Calculated properties

Crystal; Space group; Case; measured; Functional; Remark; Result
GaBN2(11-20) surface; P3m1; thickness t = 8.6 Å; -; HSE; -; theoretical minimum vertical band gap 3.334 eV
La3Pd4; R-3; Ba substituting for La, 1 in 12; -; mBEEF; doubtful: it includes the strain energy of another functional's geometry; substitutional energy 1.0 eV
zircon-type HfSiO4; -; point defect Na_{Hf}, site fraction 1/6; undoped HfSiO4 (amorphous): band gap 6.0 eV; r²SCAN0; -; "theoretical maximum bandgap in the neighbourhood of the Fermi energy 4.329 eV; theoretical HOMO-LUMO energy gap ΔE_HL 0.000 eV; total spin moment per cell 3 μ_B; maximum atom-resolved spin moment 0.455 μ_B"
scheelite-type ZrSiO4; -; point defect Sb_{Zr}, site fraction 1/4; -; GGA-PBEsol; doubtful; "total spin moment per cell 0.136 μ_B; maximum atom-resolved spin moment 0.032 μ_B"